Calculated properties

r²SCAN run on Ag at the coincidence boundary between Ru (0001) and WC-prototype TaN (0001) terminated by N, one solute atom per 1.01 nm², matched at 16:13 surface cells, rotated by 13.9°, TaN strained by 2.2% and 2.2% (remark: not checked against measurements; an idealized interface, with no sites tried inside the TaN; the fracture surfaces are metastable) finished: E_seg^FS, solute from a bulk substitutional site in Ru to the TaN fracture surface (negative = binding) = -1.34 eV
r²SCAN run on Sn at the Σ13 (31-40)[0001] symmetric tilt grain boundary in hcp Ru, one solute atom per 0.83 nm² (remark: not checked against measurements; the host has moments that may be an artifact) finished: segregation energy to the free surface, referenced to a substitutional solute in bulk Ru, most favourable site on either fracture surface (negative favours segregation) = -2.99 eV